DFT results

Sr4Li4AlSn3 (No. 156) was studied in SevenNet-l3i5 (machine-learned potential), where its ΔH_f equals -0.4 eV per atom. Within DFT (PBEsol), Sr2TiZrO6 (P4/mcc) is found to have a ΔH_f of -3.3 eV per atom.